Simulation summary

CaC2-type C₂Y, crystal structure from r2SCAN by DFT (PBEsol) → Sharvin conductance per unit area through the (001) plane 0.823 ×10¹⁵ S/m², Sharvin conductance per unit area through the (100) plane 0.682 ×10¹⁵ S/m², Sharvin conductance per unit area through the (110) plane 0.632 ×10¹⁵ S/m², Sharvin conductance per unit area through the (101) plane 0.727 ×10¹⁵ S/m², Sharvin conductance per unit area through the (111) plane 0.669 ×10¹⁵ S/m²
GaMgY in P6̄2m, crystal structure from r2SCAN by r2SCAN with spin–orbit coupling → Sharvin conductance per unit area through the (0001) plane 0.101 ×10¹⁵ S/m², Sharvin conductance per unit area through the (101̄0) plane 0.0491 ×10¹⁵ S/m², Sharvin conductance per unit area through the (112̄0) plane 0.0480 ×10¹⁵ S/m², Sharvin conductance per unit area through the (101̄1) plane 0.0896 ×10¹⁵ S/m²
HfCu2P2 in P-3m1, r2SCAN structure by DFT (PBEsol) → Sharvin conductance per unit area through the (0001) plane 0.225 ×10¹⁵ S/m², Sharvin conductance per unit area through the (101̄0) plane 0.183 ×10¹⁵ S/m², Sharvin conductance per unit area through the (112̄0) plane 0.178 ×10¹⁵ S/m², Sharvin conductance per unit area through the (101̄1) plane 0.187 ×10¹⁵ S/m²
Pt₁₁Zr₉ in I4/m, crystal structure from r2SCAN by r2SCAN meta-GGA → Sharvin conductance per unit area through the (001) plane 0.365 ×10¹⁵ S/m², Sharvin conductance per unit area through the (100) plane 0.308 ×10¹⁵ S/m², Sharvin conductance per unit area through the (110) plane 0.302 ×10¹⁵ S/m², Sharvin conductance per unit area through the (101) plane 0.347 ×10¹⁵ S/m², Sharvin conductance per unit area through the (111) plane 0.337 ×10¹⁵ S/m²
AuCd₃ in P6₃cm, crystal structure from r2SCAN by DFT (PBEsol) → Sharvin conductance per unit area through the (0001) plane 0.420 ×10¹⁵ S/m², Sharvin conductance per unit area through the (101̄0) plane 0.481 ×10¹⁵ S/m², Sharvin conductance per unit area through the (112̄0) plane 0.496 ×10¹⁵ S/m², Sharvin conductance per unit area through the (101̄1) plane 0.482 ×10¹⁵ S/m²
L21 GaNi₂Sc, crystal structure from r2SCAN by DFT (PBEsol) → Sharvin conductance per unit area through the (001) plane 0.764 ×10¹⁵ S/m², Sharvin conductance per unit area through the (110) plane 0.868 ×10¹⁵ S/m², Sharvin conductance per unit area through the (111) plane 0.937 ×10¹⁵ S/m²
AuCaGa in Pnma, at the r2SCAN equilibrium geometry, lattice constants ordered b < a < c by HSE06 hybrid DFT → Sharvin conductance per unit area through the (001) plane 0.430 ×10¹⁵ S/m², Sharvin conductance per unit area through the (100) plane 0.299 ×10¹⁵ S/m², Sharvin conductance per unit area through the (010) plane 0.426 ×10¹⁵ S/m², Sharvin conductance per unit area through the (110) plane 0.390 ×10¹⁵ S/m², Sharvin conductance per unit area through the (101) plane 0.390 ×10¹⁵ S/m², Sharvin conductance per unit area through the (011) plane 0.450 ×10¹⁵ S/m²
B₂NiW₂ in Immm, r2SCAN-relaxed structure, a < b < c by HSE06 hybrid DFT → Sharvin conductance per unit area through the (111) plane 0.396 ×10¹⁵ S/m²
Cu₄Se₃Tl in P4/mmm, crystal structure from r2SCAN by LAK → Sharvin conductance per unit area through the (001) plane 0.0888 ×10¹⁵ S/m², Sharvin conductance per unit area through the (100) plane 0.283 ×10¹⁵ S/m², Sharvin conductance per unit area through the (110) plane 0.269 ×10¹⁵ S/m², Sharvin conductance per unit area through the (101) plane 0.267 ×10¹⁵ S/m², Sharvin conductance per unit area through the (111) plane 0.261 ×10¹⁵ S/m²
LiIr in P-6m2 by RPBE (remark: not checked against measurements) → Sharvin conductance per unit area through the (0001) plane 0.0712 ×10¹⁵ S/m², Sharvin conductance per unit area through the (101̄0) plane 1.13 ×10¹⁵ S/m², Sharvin conductance per unit area through the (112̄0) plane 1.19 ×10¹⁵ S/m², Sharvin conductance per unit area through the (101̄1) plane 1.00 ×10¹⁵ S/m², mean ballistic G/A, averaged over all planes 0.915 ×10¹⁵ S/m²
Ga in Cmcm by RPBE (remark: not checked against measurements; the lattice has imaginary phonons at 295 K in one or more functionals) → Sharvin conductance per unit area through the (111) plane 1.08 ×10¹⁵ S/m², mean ballistic G/A, averaged over all planes 1.06 ×10¹⁵ S/m²
Ge₃PtSr in I4mm, crystal structure from r2SCAN by r2SCAN meta-GGA → Sharvin conductance per unit area through the (001) plane 0.364 ×10¹⁵ S/m², Sharvin conductance per unit area through the (100) plane 0.446 ×10¹⁵ S/m², Sharvin conductance per unit area through the (110) plane 0.441 ×10¹⁵ S/m², Sharvin conductance per unit area through the (101) plane 0.441 ×10¹⁵ S/m², Sharvin conductance per unit area through the (111) plane 0.438 ×10¹⁵ S/m²
rock salt CHf in Fm3̄m, crystal structure from r2SCAN by LAK → Sharvin conductance per unit area through the (001) plane 0.246 ×10¹⁵ S/m², Sharvin conductance per unit area through the (110) plane 0.262 ×10¹⁵ S/m², Sharvin conductance per unit area through the (111) plane 0.275 ×10¹⁵ S/m²
bcc Ba, crystal structure from r2SCAN by r2SCAN with spin–orbit coupling (remark: the structure isn't fully relaxed) → Sharvin conductance per unit area through the (001) plane 0.285 ×10¹⁵ S/m², Sharvin conductance per unit area through the (110) plane 0.289 ×10¹⁵ S/m², Sharvin conductance per unit area through the (111) plane 0.290 ×10¹⁵ S/m²
LaRe₂Si₂ in Imma, r2SCAN-relaxed structure, a < b < c by LAK → Sharvin conductance per unit area through the (111) plane 0.271 ×10¹⁵ S/m²
GaRhY in Pnma, at the r2SCAN equilibrium geometry, lattice constants ordered b < a < c by LAK → Sharvin conductance per unit area through the (111) plane 0.564 ×10¹⁵ S/m²
Mo₂Ni₆P₃ in Pmmn, r²SCAN geometry, a < c < b setting by HSE06 hybrid DFT → Sharvin conductance per unit area through the (111) plane 0.381 ×10¹⁵ S/m²
CsGa7 in R-3m, r2SCAN structure by r2SCAN meta-GGA → Sharvin conductance per unit area through the (0001) plane 0.0571 ×10¹⁵ S/m², Sharvin conductance per unit area through the (101̄0) plane 0.184 ×10¹⁵ S/m², Sharvin conductance per unit area through the (112̄0) plane 0.185 ×10¹⁵ S/m², Sharvin conductance per unit area through the (101̄1) plane 0.181 ×10¹⁵ S/m²
Al₂NiSc in Cmcm by LAK (remark: not checked against measurements) → Sharvin conductance per unit area through the (111) plane 0.521 ×10¹⁵ S/m², mean ballistic G/A, averaged over all planes 0.471 ×10¹⁵ S/m²
B33 HfPt, r²SCAN geometry, a < c < b setting by HSE06 hybrid DFT (remark: the lattice has imaginary phonons at 295 K in one or more functionals) → Sharvin conductance per unit area through the (001) plane 0.351 ×10¹⁵ S/m², Sharvin conductance per unit area through the (100) plane 0.494 ×10¹⁵ S/m², Sharvin conductance per unit area through the (010) plane 0.379 ×10¹⁵ S/m², Sharvin conductance per unit area through the (110) plane 0.487 ×10¹⁵ S/m², Sharvin conductance per unit area through the (101) plane 0.479 ×10¹⁵ S/m², Sharvin conductance per unit area through the (011) plane 0.364 ×10¹⁵ S/m²
BaCu₂P₄ in Fddd, r2SCAN-relaxed structure, a < b < c by DFT (PBEsol) → Sharvin conductance per unit area through the (001) plane 0.108 ×10¹⁵ S/m², Sharvin conductance per unit area through the (100) plane 0.113 ×10¹⁵ S/m², Sharvin conductance per unit area through the (010) plane 0.122 ×10¹⁵ S/m², Sharvin conductance per unit area through the (110) plane 0.120 ×10¹⁵ S/m², Sharvin conductance per unit area through the (101) plane 0.114 ×10¹⁵ S/m², Sharvin conductance per unit area through the (011) plane 0.123 ×10¹⁵ S/m²
LuZn₂ in Imma, r2SCAN-relaxed structure, a < b < c by r2SCAN with spin–orbit coupling → Sharvin conductance per unit area through the (111) plane 0.564 ×10¹⁵ S/m²
L12 Rh₃V, crystal structure from r2SCAN by LAK → Sharvin conductance per unit area through the (001) plane 0.832 ×10¹⁵ S/m², Sharvin conductance per unit area through the (110) plane 0.773 ×10¹⁵ S/m², Sharvin conductance per unit area through the (111) plane 0.789 ×10¹⁵ S/m²
CaPtSi in Pnma, at the r2SCAN equilibrium geometry, lattice constants ordered b < a < c by r2SCAN with spin–orbit coupling → Sharvin conductance per unit area through the (001) plane 0.342 ×10¹⁵ S/m², Sharvin conductance per unit area through the (100) plane 0.338 ×10¹⁵ S/m², Sharvin conductance per unit area through the (010) plane 0.538 ×10¹⁵ S/m², Sharvin conductance per unit area through the (110) plane 0.494 ×10¹⁵ S/m², Sharvin conductance per unit area through the (101) plane 0.365 ×10¹⁵ S/m², Sharvin conductance per unit area through the (011) plane 0.506 ×10¹⁵ S/m²
BCLuNi in P4/nmm, crystal structure from r2SCAN by r2SCAN with spin–orbit coupling → Sharvin conductance per unit area through the (001) plane 0.347 ×10¹⁵ S/m², Sharvin conductance per unit area through the (100) plane 0.284 ×10¹⁵ S/m², Sharvin conductance per unit area through the (110) plane 0.310 ×10¹⁵ S/m², Sharvin conductance per unit area through the (101) plane 0.304 ×10¹⁵ S/m², Sharvin conductance per unit area through the (111) plane 0.315 ×10¹⁵ S/m²
Nb₄O₆Sr in P4/mmm, crystal structure from r2SCAN by r2SCAN meta-GGA → Sharvin conductance per unit area through the (001) plane 0.0435 ×10¹⁵ S/m², Sharvin conductance per unit area through the (100) plane 0.358 ×10¹⁵ S/m², Sharvin conductance per unit area through the (110) plane 0.361 ×10¹⁵ S/m², Sharvin conductance per unit area through the (101) plane 0.347 ×10¹⁵ S/m², Sharvin conductance per unit area through the (111) plane 0.355 ×10¹⁵ S/m²
BaRu₃Sn₆ in Cmcm, r2SCAN cell and atomic positions, with b > a > c by LAK → Sharvin conductance per unit area through the (111) plane 0.282 ×10¹⁵ S/m²
GaPd₂Y in Pnma, r2SCAN-relaxed structure, c < b < a by LAK → Sharvin conductance per unit area through the (001) plane 0.367 ×10¹⁵ S/m², Sharvin conductance per unit area through the (100) plane 0.376 ×10¹⁵ S/m², Sharvin conductance per unit area through the (010) plane 0.568 ×10¹⁵ S/m², Sharvin conductance per unit area through the (110) plane 0.498 ×10¹⁵ S/m², Sharvin conductance per unit area through the (101) plane 0.374 ×10¹⁵ S/m², Sharvin conductance per unit area through the (011) plane 0.463 ×10¹⁵ S/m²
CuLi₂P in P6₃/mmc, crystal structure from r2SCAN by DFT (PBEsol) → Sharvin conductance per unit area through the (0001) plane 0.0882 ×10¹⁵ S/m², Sharvin conductance per unit area through the (101̄0) plane 0.218 ×10¹⁵ S/m², Sharvin conductance per unit area through the (112̄0) plane 0.219 ×10¹⁵ S/m², Sharvin conductance per unit area through the (101̄1) plane 0.205 ×10¹⁵ S/m²
Al₉Sr₅ in R3̄m, crystal structure from r2SCAN by LAK → Sharvin conductance per unit area through the (0001) plane 0.121 ×10¹⁵ S/m², Sharvin conductance per unit area through the (101̄0) plane 0.334 ×10¹⁵ S/m², Sharvin conductance per unit area through the (112̄0) plane 0.339 ×10¹⁵ S/m², Sharvin conductance per unit area through the (101̄1) plane 0.332 ×10¹⁵ S/m²
BePd₂ in I4/mmm by LAK (remark: not checked against measurements) → Sharvin conductance per unit area through the (001) plane 0.755 ×10¹⁵ S/m², Sharvin conductance per unit area through the (100) plane 0.842 ×10¹⁵ S/m², Sharvin conductance per unit area through the (110) plane 0.832 ×10¹⁵ S/m², Sharvin conductance per unit area through the (101) plane 0.820 ×10¹⁵ S/m², Sharvin conductance per unit area through the (111) plane 0.835 ×10¹⁵ S/m², mean ballistic G/A, averaged over all planes 0.815 ×10¹⁵ S/m²
Sc3TlB in Pm-3m, r2SCAN structure by r2SCAN with spin–orbit coupling → Sharvin conductance per unit area through the (001) plane 0.388 ×10¹⁵ S/m², Sharvin conductance per unit area through the (110) plane 0.368 ×10¹⁵ S/m², Sharvin conductance per unit area through the (111) plane 0.369 ×10¹⁵ S/m²